Compound, Space group, Case, Theory, Result
Gd2Mg2NO11Si3Y, "I-4, No. 82", site: Gd2, "r2SCAN+U ΔSCF, scaled to measurement", "E_abs(Ce³⁺, lowest 4f→5d) 1.79 eV"
BrI2Li3, "Cmc21, No. 36", -, HSE, net magnetic moment μ 0.00 μ_B/atom
Pd4Pt4Sn, "I4/mmm, No. 139", -, r²SCAN, heat of formation -0.20 eV/atom
CdP2 (cadmium diphosphide), "Pna21, No. 33", (100) facet, r2SCAN+rVV10, electron affinity Eea calculated with a semilocal XC functional 3.24 eV; semilocal ionisation potential IP = E_vac − EV 4.82 eV